Calculated properties

Q: What does r²SCAN, from the optical spectrum give for Sc₂HfAs₂Te (P6₃/mmc)?
A: The conduction-electron plasma energy is 2.61 eV.

Q: What does r²SCAN+rVV10 give for Na₂WS₄ (I4̄2m)?
A: The ρ_calc is 3.33 g/cm3 and the crystal binding energy relative to isolated atoms is 4.21 eV per atom.

Q: What does DFT (r2SCAN) give for dicobalt phosphide (Co₂P) (Fm3̄m)?
A: The net magnetic moment μ is 0.00 μB/atom.

Q: What does a learned potential, at 300 K with vibrations, on a structure that the potential relaxed and DFT didn't give for MgZn₁₂ (I4/mmm)?
A: The vibrationally corrected equilibrium volume at 300 K (machine learning interatomic potential) is 15.94 Å^3/atom.